Simulation summary

With r²SCAN+rVV10, we obtain for NaNi3Be2Sb2 (space group R-3m) a volumetric mass density of 6.13 g/cm³, an energy above the convex hull of competing phases of 53 meV per atom, a cohesive energy of the solid of 4.01 eV per atom and a DOS at EF of 0.44 per eV per atom.
With r²SCAN, we obtain for BaHgO2 (space group P-6m2) a volumetric mass density of 6.65 g/cm³, an energy above the convex hull of competing phases of 37 meV per atom and a cohesive energy of the solid of 3.77 eV per atom.
With r²SCAN+rVV10, we obtain for LiSrSb (space group Pnma) a volumetric mass density of 4.41 g/cm³, an energy above the convex hull of competing phases of -86 meV per atom and a cohesive energy of the solid of 3.26 eV per atom.
With GGA-PBE, we obtain for LaAsTe (space group P4/nmm) a volumetric mass density of 6.60 g/cm³, an energy above the convex hull of competing phases of 74 meV per atom, a cohesive energy of the solid of 4.44 eV per atom and a DOS at EF of 0.35 per eV per atom.